Computed values

Task: estimate the r2SCAN meta-GGA result for LuWO4 (P2/c) (at 20 GPa).
Answer: maximum first-shell O–neighbour separation r_max 2.361 angstrom and relative volume variation -9.243 %

Q: What does HSE06 hybrid DFT give for TaNb2Au6Ga3 (Cmmm)?
A: The calculated band gap E_g is 0.00 eV.

Q: What does HSE12 give for AlPt2Si2 (C2/m)?
A: The volume per atom is 15.9 Å³ per atom.

Q: What does r²SCAN+rVV10 give for WMoSSe3 (Pmn21) (remark: doubtful)?
A: The conduction-band effective mass is 0.56 m_0.

Q: What does DFT (PBEsol) give for Li3Ga (Fm-3m) (-2.4% biaxial strain in the (110) plane)?
A: The volume per atom is 14.9 Å³ per atom.

Q: What does DFT-LDA give for YCuZn5 (P4/mmm)?
A: The electronic DOS in a window of about ±0.2 eV centered on the Fermi energy is 0.515 states/eV per atom.

Q: What does r²SCAN+rVV10 give for vanadium dioxide (VO2) (P63/mmc)?
A: The electronic DOS in a window of about ±0.2 eV centered on the Fermi energy is 0.414 states/eV per atom, the degree of spin polarisation around E_F is -74.52 % and the maximum site-projected spin moment is 0.795 μ_B.

Q: What does MACE-MPA-0+D3(BJ) (machine-learned potential) give for In2Si2O7 (P21/c)?
A: The enthalpy of formation is -2.47 eV per atom.

Q: What does PET-OMAD-S (machine-learned potential) give for Mg3CdO4 (P3m1) (remark: without LO-TO splitting)?
A: The maximum zone-center phonon frequency (no LO-TO splitting) is 630 cm⁻¹.

Task: estimate the HSE06 hybrid DFT result for Zn2Hg3STe4 (Cm).
Answer: harmonic average of the effective mass of holes over crystal directions 0.138 m_0

Task: estimate the r2SCAN meta-GGA result for GaAl3As4 (P-43m) (under biaxial strain of +1.5% in the (001) plane).
Answer: D_calc 4.030 g/cm3, mean nearest-neighbour distance 2.469 angstrom, minimum first-shell distance around Ga 2.476 angstrom, maximum first-shell Ga–neighbour separation r_max 2.476 angstrom and strain component in the direction normal to (001) -1.419 %

Q: What does HSE06 hybrid DFT give for Y3Zn2CdIn6 (C2/m)?
A: The volume per atom is 23.1 Å³ per atom.